First-principles data

amorphous 1:1:4 indium-gallium-zinc oxide, metal with a share of the trapped electrons at an O vacancy (charge 0) / HSE06 on r2SCAN geometries (remark: such values missed their lab check, which had only other elements; a learned potential made the glass; some sites may ionize in a larger cell) / absolute value of C_Q(¹¹⁵In), averaged over 8 In-occupied sites 231 MHz / smallest absolute ¹¹⁵In quadrupole coupling constant C_Q among 8 sites where the atom is In 115 MHz / largest absolute ¹¹⁵In quadrupole coupling constant C_Q among 8 sites where the atom is In 385 MHz / 1σ variation over 8 In sites in the unsigned ¹¹⁵In NMR quadrupolar coupling C_Q 89 MHz
a-In-Zn-O (cation ratio In:Zn = 5:1), nearest metal to an H on metal at an O vacancy holding two H (charge 0) / r2SCAN (remark: such values missed their lab check, which had only other elements; a learned potential made the glass; some sites aren't minima in HSE06; some sites include a lasting rearrangement of the glass) / absolute value of C_Q(¹¹⁵In), averaged over 12 In-occupied sites 258 MHz / smallest absolute ¹¹⁵In quadrupole coupling constant C_Q among 12 sites where the atom is In 138 MHz / largest absolute ¹¹⁵In quadrupole coupling constant C_Q among 12 sites where the atom is In 397 MHz / 1σ variation over 12 In sites in the unsigned ¹¹⁵In NMR quadrupolar coupling C_Q 82 MHz / average of abs(C_Q) for indium-115 over the 6 sites where it is bound to 4 O and 1 H 268 MHz / average of abs(C_Q) for indium-115 over the 3 sites where it is bound to 5 O and 1 H 303 MHz
amorphous 2:1:3 indium-gallium-zinc oxide, metal atom (of those within 4 Å) whose 1s level changes most at an O vacancy (charge +2) / r2SCAN (remark: such values missed their lab check, which had only other elements; a learned potential made the glass; some sites include a lasting rearrangement of the glass) / absolute value of C_Q(¹¹⁵In), averaged over 13 In-occupied sites 312 MHz / smallest absolute ¹¹⁵In quadrupole coupling constant C_Q among 13 sites where the atom is In 120 MHz / largest absolute ¹¹⁵In quadrupole coupling constant C_Q among 13 sites where the atom is In 638 MHz / 1σ variation over 13 In sites in the unsigned ¹¹⁵In NMR quadrupolar coupling C_Q 138 MHz / mean abs(C_Q) of ¹¹⁵In bonded to 4 O (3 sites) 336 MHz / mean abs(C_Q) of ¹¹⁵In bonded to 5 O (8 sites) 286 MHz